DFT results

Q: What does r2SCAN+rVV10 give for CsLi2TlBr6 (P1)?
A: The electron DOS effective mass is 0.97 mₑ, the CB effective density of states at room temperature is 2.4e+19 cm⁻³, the gap to the next-higher conduction band is 3.68 eV, the m_h is 3.1 mₑ, the hole density-of-states effective mass is 5.0 mₑ and the N_V (300 K) is 2.8e+20 cm⁻³.

Task: estimate the r2SCAN+U+rVV10 result for CeMnBr₆ (P3̄1m, No. 162).
Answer: electron DOS effective mass 26 mₑ, CB effective density of states at room temperature 3.4e+21 cm⁻³, energy separation to the next conduction band of the same spin 0.08 eV, E_CBM(opposite spin) − E_CBM 0.04 eV, m_h 3.5 mₑ and hole density-of-states effective mass 7.8 mₑ

Q: What does r2SCAN+rVV10 give for KTlGeSeS₂ (P1̄, No. 2)?
A: The electron DOS effective mass is 1.7 mₑ, the CB effective density of states at room temperature is 5.8e+19 cm⁻³, the gap to the next-higher conduction band is 0.65 eV, the m_h is 1.2 mₑ, the hole density-of-states effective mass is 1.5 mₑ and the N_V (300 K) is 4.7e+19 cm⁻³.

Q: What does r2SCAN+rVV10 give for Ag₂CdSBr₂ (Cmc2₁, No. 36)?
A: The electron DOS effective mass is 0.22 mₑ, the CB effective density of states at room temperature is 2.6e+18 cm⁻³, the gap to the next-higher conduction band is 1.65 eV, the m_h is 1.4 mₑ, the hole density-of-states effective mass is 4.0 mₑ and the N_V (300 K) is 2e+20 cm⁻³.

Task: estimate the r2SCAN+rVV10 result for C₁₅H₁₄BrNO₄ (P1, No. 1).
Answer: electron DOS effective mass 5.7 mₑ, CB effective density of states at room temperature 3.4e+20 cm⁻³, gap to the next-higher conduction band 0.05 eV, m_h 7.4 mₑ, hole density-of-states effective mass 6.9 mₑ and N_V (300 K) 4.6e+20 cm⁻³

Q: What does r2SCAN+rVV10 give for C₂₂H₃₆N₂O₈S₂ (P1̄, No. 2)?
A: The electron DOS effective mass is 4.9 mₑ, the CB effective density of states at room temperature is 2.7e+20 cm⁻³, the gap to the next-higher conduction band is 0.78 eV, the m_h is 14 mₑ, the hole density-of-states effective mass is 7.7 mₑ and the N_V (300 K) is 5.4e+20 cm⁻³.

Task: estimate the r2SCAN result for GdTiO₃Cl (C2/m, No. 12).
Answer: electron DOS effective mass 9.6 mₑ, CB effective density of states at room temperature 7.5e+20 cm⁻³, energy separation to the next conduction band of the same spin 0.17 eV, m_h 4.7 mₑ, hole density-of-states effective mass 8.0 mₑ and N_V (300 K) 5.7e+20 cm⁻³

Task: estimate the r2SCAN+rVV10 result for C₁₀H₁₂N₆O₄S₂ (P1̄, No. 2).
Answer: electron DOS effective mass 4.9 mₑ, CB effective density of states at room temperature 2.7e+20 cm⁻³, gap to the next-higher conduction band 0.00 eV, hole density-of-states effective mass 16 mₑ, N_V (300 K) 1.7e+21 cm⁻³ and energy offset between the first and second valence bands 0.20 eV

Task: estimate the r2SCAN+rVV10 result for Rb₃Ce₂PuS₆ (C2/m, No. 12).
Answer: electron DOS effective mass 12 mₑ, CB effective density of states at room temperature 1.1e+21 cm⁻³, energy separation to the next conduction band of the same spin 0.08 eV, E_CBM(opposite spin) − E_CBM 0.62 eV, hole density-of-states effective mass 14 mₑ and N_V (300 K) 1.3e+21 cm⁻³

Task: estimate the r2SCAN result for Sb₂O₅ (Cmmm, No. 65).
Answer: electron DOS effective mass 0.18 mₑ, CB effective density of states at room temperature 1.9e+18 cm⁻³, gap to the next-higher conduction band 3.58 eV, m_h 2.2 mₑ, hole density-of-states effective mass 4.9 mₑ and N_V (300 K) 2.7e+20 cm⁻³

Q: What does r2SCAN+rVV10 give for SrGa₂Br₈ (C2/m, No. 12)?
A: The electron DOS effective mass is 0.47 mₑ, the CB effective density of states at room temperature is 8e+18 cm⁻³, the gap to the next-higher conduction band is 0.57 eV, the m_h is 4.3 mₑ, the hole density-of-states effective mass is 8.2 mₑ and the N_V (300 K) is 5.8e+20 cm⁻³.

Task: estimate the r2SCAN result for KAg2GeF8 (P-1).
Answer: electron DOS effective mass 18 mₑ, CB effective density of states at room temperature 2e+21 cm⁻³, energy separation to the next conduction band of the same spin 2.56 eV, m_h 33 mₑ, hole density-of-states effective mass 19 mₑ and N_V (300 K) 2e+21 cm⁻³

Task: estimate the r2SCAN+rVV10 result for Ba2Cu2UTe5 (C2/m).
Answer: electron DOS effective mass 3.9 mₑ, CB effective density of states at room temperature 2e+20 cm⁻³, energy separation to the next conduction band of the same spin 0.35 eV, m_h 0.79 mₑ, hole density-of-states effective mass 0.94 mₑ and N_V (300 K) 2.3e+19 cm⁻³

Task: estimate the r2SCAN+rVV10 result for BaAg₂SiTe₃Se (P1, No. 1).
Answer: electron DOS effective mass 0.41 mₑ, CB effective density of states at room temperature 6.5e+18 cm⁻³, gap to the next-higher conduction band 1.65 eV, m_h 0.32 mₑ, hole density-of-states effective mass 0.33 mₑ and N_V (300 K) 4.8e+18 cm⁻³

Q: What does r2SCAN+rVV10 give for CsDyS₂ (R3̄m, No. 166)?
A: The electron DOS effective mass is 1.1 mₑ, the CB effective density of states at room temperature is 3.1e+19 cm⁻³, the gap to the next-higher conduction band is 2.07 eV, the m_h is 0.93 mₑ, the hole density-of-states effective mass is 1.9 mₑ and the N_V (300 K) is 6.5e+19 cm⁻³.

Task: estimate the r2SCAN result for K3SbO4 (P2/c).
Answer: electron DOS effective mass 0.43 mₑ, CB effective density of states at room temperature 7e+18 cm⁻³, gap to the next-higher conduction band 2.19 eV, m_h 7.3 mₑ, hole density-of-states effective mass 9.3 mₑ and N_V (300 K) 7.1e+20 cm⁻³

Task: estimate the r2SCAN+rVV10 result for ordered Mg₀.₅Cd₀.₅Se₀.₅S₀.₅ (P3m1, No. 156).
Answer: electron DOS effective mass 0.20 mₑ, CB effective density of states at room temperature 2.2e+18 cm⁻³, gap to the next-higher conduction band 1.97 eV, m_h 1.6 mₑ, hole density-of-states effective mass 2.6 mₑ and N_V (300 K) 1e+20 cm⁻³

Task: estimate the r2SCAN result for CuAl₃P₂Se₂ (P4̄m2, No. 115).
Answer: electron DOS effective mass 0.95 mₑ, CB effective density of states at room temperature 2.3e+19 cm⁻³, gap to the next-higher conduction band 0.00 eV, m_h 1.3 mₑ, hole density-of-states effective mass 3.6 mₑ and N_V (300 K) 1.7e+20 cm⁻³

Q: What does r2SCAN+rVV10 give for Cs2Rb2CdAs2 (R-3m)?
A: The electron DOS effective mass is 0.29 mₑ, the CB effective density of states at room temperature is 3.9e+18 cm⁻³, the gap to the next-higher conduction band is 1.50 eV, the m_h is 1.5 mₑ, the hole density-of-states effective mass is 3.1 mₑ and the N_V (300 K) is 1.4e+20 cm⁻³.

Q: What does r2SCAN give for RaCu₂O₂ (I4₁/amd, No. 141)?
A: The electron DOS effective mass is 0.41 mₑ, the CB effective density of states at room temperature is 6.7e+18 cm⁻³, the gap to the next-higher conduction band is 0.29 eV, the m_h is 1.2 mₑ, the hole density-of-states effective mass is 1.7 mₑ and the N_V (300 K) is 5.4e+19 cm⁻³.

Q: What does r2SCAN+U give for RbHg₂FeF₈ (P1̄, No. 2)?
A: The electron DOS effective mass is 0.73 mₑ, the CB effective density of states at room temperature is 1.6e+19 cm⁻³, the energy separation to the next conduction band of the same spin is 0.44 eV, the m_h is 2.4 mₑ, the hole density-of-states effective mass is 4.8 mₑ and the N_V (300 K) is 2.7e+20 cm⁻³.

Q: What does r2SCAN give for cubic CsLiMoO₄?
A: The electron DOS effective mass is 6.1 mₑ, the CB effective density of states at room temperature is 3.7e+20 cm⁻³, the gap to the next-higher conduction band is 0.20 eV, the m_h is 4.1 mₑ, the hole density-of-states effective mass is 17 mₑ and the N_V (300 K) is 1.8e+21 cm⁻³.

Q: What does r2SCAN+U give for AlMoO(PO₄)₂ (P4/ncc, No. 130)?
A: The electron DOS effective mass is 10 mₑ, the CB effective density of states at room temperature is 8e+20 cm⁻³, the energy separation to the next conduction band of the same spin is 0.00 eV, the m_h is 29 mₑ, the hole density-of-states effective mass is 15 mₑ and the N_V (300 K) is 1.4e+21 cm⁻³.

Task: estimate the r2SCAN result for KLu₂F₇ (Cmmm, No. 65).
Answer: electron DOS effective mass 0.58 mₑ, CB effective density of states at room temperature 1.1e+19 cm⁻³, gap to the next-higher conduction band 1.87 eV, m_h 6.6 mₑ, hole density-of-states effective mass 15 mₑ and N_V (300 K) 1.5e+21 cm⁻³

Task: estimate the r2SCAN+rVV10 result for RbCdAs (P6₃/mmc, No. 194).
Answer: electron DOS effective mass 0.048 mₑ, CB effective density of states at room temperature 2.7e+17 cm⁻³, gap to the next-higher conduction band 0.49 eV, m_h 0.40 mₑ, hole density-of-states effective mass 0.97 mₑ and N_V (300 K) 2.4e+19 cm⁻³

Q: What does r2SCAN+rVV10 give for C18H15FN2O2 (P-1)?
A: The electron DOS effective mass is 6.2 mₑ, the CB effective density of states at room temperature is 3.9e+20 cm⁻³, the gap to the next-higher conduction band is 0.21 eV, the m_h is 5.7 mₑ, the hole density-of-states effective mass is 5.1 mₑ and the N_V (300 K) is 2.9e+20 cm⁻³.

Q: What does r2SCAN give for Ce₈VS₁₇ (C2/m, No. 12)?
A: The electron DOS effective mass is 13 mₑ, the CB effective density of states at room temperature is 1.1e+21 cm⁻³, the energy separation to the next conduction band of the same spin is 0.00 eV, the E_CBM(opposite spin) − E_CBM is 0.23 eV, the m_h is 10 mₑ and the hole density-of-states effective mass is 5.0 mₑ.

Task: estimate the r2SCAN+rVV10 result for K₂LiPSe₄ (Fddd, No. 70).
Answer: electron DOS effective mass 2.1 mₑ, CB effective density of states at room temperature 7.5e+19 cm⁻³, gap to the next-higher conduction band 0.29 eV, m_h 1.2 mₑ, hole density-of-states effective mass 2.0 mₑ and N_V (300 K) 6.9e+19 cm⁻³

Task: estimate the r2SCAN result for Tl2Sn2Si2O7 (P-3m1).
Answer: electron DOS effective mass 0.76 mₑ, CB effective density of states at room temperature 1.7e+19 cm⁻³, gap to the next-higher conduction band 1.28 eV, m_h 2.2 mₑ, hole density-of-states effective mass 2.9 mₑ and N_V (300 K) 1.3e+20 cm⁻³

Q: What does r2SCAN+rVV10 give for Cs₂Ce₂VSe₆ (C2/m, No. 12)?
A: The electron DOS effective mass is 21 mₑ, the CB effective density of states at room temperature is 2.4e+21 cm⁻³, the energy separation to the next conduction band of the same spin is 0.00 eV, the E_CBM(opposite spin) − E_CBM is 0.34 eV, the m_h is 26 mₑ and the hole density-of-states effective mass is 13 mₑ.

Q: What does r2SCAN give for Li2PbGeSe4 (Cm)?
A: The electron DOS effective mass is 0.76 mₑ, the CB effective density of states at room temperature is 1.7e+19 cm⁻³, the gap to the next-higher conduction band is 0.70 eV, the m_h is 0.73 mₑ, the hole density-of-states effective mass is 0.94 mₑ and the N_V (300 K) is 2.3e+19 cm⁻³.

Q: What does r2SCAN give for CaPdF₆ (R3̄m, No. 166)?
A: The electron DOS effective mass is 8.8 mₑ, the CB effective density of states at room temperature is 6.5e+20 cm⁻³, the gap to the next-higher conduction band is 0.00 eV, the m_h is 5.0 mₑ, the hole density-of-states effective mass is 12 mₑ and the N_V (300 K) is 1.1e+21 cm⁻³.